First-principles data

Crystal & Space group & Case & Functional & Remark & Result \\
\hline
(100) Mn$_{3}$Rh$_{13}$ surface & #229 & - & r2SCAN meta-GGA & - & surface formation energy 2.47 J m-2 \\
antifluorite sodium telluride & - & - & Boltzmann equation in r2SCAN & - & lattice thermal conductivity anisotropy ratio κ$_{max}$/κ$_{min}$ at 300 K (BTE, r2SCAN) 1.00; minimum principal component of κ$_{ph}$(300 K) from the BTE at the r²SCAN level 3.87 W/m·K; average frequency-normalised phonon broadening at 300 K at the r2SCAN level 2.2 %; Tr(κ$_{L}$)/3 at 300 K from DFT (r2SCAN) and the Boltzmann transport equation 3.87 W/m·K \\
Ag$_{3}$GeO$_{4}$ & #2 & - & r2SCAN meta-GGA & - & theoretical density 6.29 g/cm3; energy relative to competing phases 59 meV atom⁻¹; cohesive energy 3.71 eV/atom \\
CuAl3As2Se2 & P-4m2 & - & an optimally tuned hybrid with spin-orbit coupling & - & calculated band gap 2.26 eV \\
(001) LiPrSb surface & #129 & - & r2SCAN meta-GGA & - & WF 2.89 eV \\
NiRu3Al4 & Im-3m & - & r2SCAN meta-GGA & - & theoretical density 7.56 g/cm3; energy relative to competing phases 13 meV atom⁻¹; cohesive energy 5.49 eV/atom; N(E$_{F}$) 0.44 per eV per atom \\
BaMgCoN2 & C2/m & temperature: 300, mass of: Mg, mass: 63.0 & Boltzmann equation in r2SCAN, with Mg's mass set to 63 & without scattering by spins & κ$_{L}$ along b at 300 K (r2SCAN, phonon BTE, modified mass for one element) 4.16 W/m·K; lattice thermal conductivity along the c axis at 300 K (BTE, r2SCAN, one element's mass modified) 3.89 W/m·K \\
LaPt2B & P6222 & (20-21) surface & r2SCAN meta-GGA & - & surface formation energy 1.38 J m-2 \\